First-principles data

the Au-In-Bi compound Au2InBi (P-6m2) was studied in optB88-vdW (remark: doubtful: it includes the strain energy of another functional's geometry), where its enthalpy of mixing ΔH_mix from the P63/mmc end members AuBi and AuIn equals 14.02 meV/atom. the Au-In-Bi compound Au6In5Bi (R32) was studied in HSEsol (remark: doubtful), where its enthalpy of mixing ΔH_mix from the P63/mmc end members AuBi and AuIn equals -4.426 meV/atom.